DFT results

Q: What does r2SCAN+rVV10 give for the reaction Ru(tmm)(CO)3 → Ru(tmm)(CO)2* + CO (Ru(tmm)(CO)3 = tricarbonyl(trimethylenemethane)ruthenium) at a full inhibitor layer of methanesulfonic acid (bound by MeSO3H + OH* → CH3SO3* + H2O; 0.7 per nm²) on model SiOCH: methylated a-SiO2, 2.8 Si-CH3 nm⁻², 1.4 OH nm⁻² (1.45 nm² cell) (remark: one patch of a glass that a learned potential made; the slab may have a lower form)?
A: The r‡(Ru–O) for the reacting atoms is 2.83 angstrom and the r‡(Ru–C) for the reacting atoms is 2.88 angstrom.

Task: estimate the r2SCAN+rVV10 result for the reaction [C4H7O]* + Ru(dmbd)(CO)3 → [C4H7O]Ru(dmbd)(CO)2* + CO (Ru(dmbd)(CO)3 = tricarbonyl(2,3-dimethylbutadiene)ruthenium) at a full inhibitor layer of butanal (bound by butanal → C4H7O* + ½ H2; 3.8 per nm²), less one molecule per cell, on clean Ru(0001) surface (1.57 nm² cell) (remark: a spectator ligand has slipped on or left its metal).
Answer: r‡(Ru–O) for the reacting atoms 2.19 angstrom and r‡(Ru–C) for the reacting atoms 2.99 angstrom

Task: estimate the r2SCAN+rVV10 result for the reaction [C5H7O2]* + Ru(tmm)(CO)3 → [C5H7O2]Ru(tmm)(CO)2* + CO (Ru(tmm)(CO)3 = tricarbonyl(trimethylenemethane)ruthenium) at a full inhibitor layer of acetylacetone (enol) (bound by Hacac → C5H7O2* + ½ H2; 2.7 per nm²) on clean W(110) surface (1.48 nm² cell).
Answer: r‡(Ru–O) for the reacting atoms 3.15 angstrom and r‡(Ru–C) for the reacting atoms 5.44 angstrom

Q: What does r2SCAN+rVV10 give for the reaction Ru(tmm)(CO)3 → Ru(tmm)(CO)2* + CO (Ru(tmm)(CO)3 = tricarbonyl(trimethylenemethane)ruthenium) at a full inhibitor layer of (dimethylamino)trimethylsilane (bound by SiMe3(NMe2) + H* → SiC3H9* + C2H7N; 2.7 per nm²), less one molecule per cell, on amorphous Al2O3 with 7.2×10¹⁴ OH/cm² (1.11 nm² cell) (remark: one patch of a glass that a learned potential made; the slab has a lower form)?
A: The r‡(Ru–O) for the reacting atoms is 2.71 angstrom and the r‡(Ru–C) for the reacting atoms is 2.89 angstrom.

Q: What does r2SCAN+rVV10 give for the reaction Ru(tmm)(CO)3 → Ru(tmm)(CO)2* + CO (Ru(tmm)(CO)3 = tricarbonyl(trimethylenemethane)ruthenium) at a full inhibitor layer of 3-hexyne (bound by hexyne + H* → C6H11*; 2.7 per nm²), less one molecule per cell, on amorphous TiO2 with 4.1×10¹⁴ OH/cm² (1.46 nm² cell) (remark: an unconfirmed saddle; one patch of a glass that a learned potential made)?
A: The r‡(Ru–O) for the reacting atoms is 2.58 angstrom and the r‡(Ru–C) for the reacting atoms is 2.67 angstrom.